DFT results

amorphous InGaZnO_x (In/Ga/Zn molar ratio 1/1/2), In atom (bonded to 5 O at 2.07 to 2.24 Å), defect-free, quenched sample 3 / DFT-r2SCAN (remark: such values missed their lab check, which had only other elements; a learned potential made the glass) / nuclear quadrupole interaction constant C_Q(¹¹⁵In): -217 MHz / electric field gradient asymmetry parameter: 0.79
layered hexagonal GaN alloyed with B (8.33% of the cation sublattice), flat layers imposed, clamped to the wurtzite phase's (0001) plane at -2% biaxial strain, one quasi-random Ga44B4N48 cell / r2SCAN+rVV10 (remark: not checked against measurements) / total energy relative to the wurtzite-structure film: 554.9 meV per formula unit
one Pd atom on a free-standing trigonal-prismatic (1H) MoTe2 monolayer missing one Te atom from its upper face / r2SCAN+rVV10 (remark: not checked against measurements) / top-to-bottom penetration barrier (Eb) from the as-landed adsorbed state: 3.28 eV / crossing barrier from the lower face to the upper face, with the landed adatom as initial state: 1.29 eV
alpha-alumina, Y_Al-C_Al pair, charge +1, C1 symmetry, local vibrational mode: the 3rd highest of 3, mostly of atoms other than the defect's C / DFT-r2SCAN (remark: its lab check passed, but had no case like this) / harmonic vibrational wavenumber: 1058 cm^-1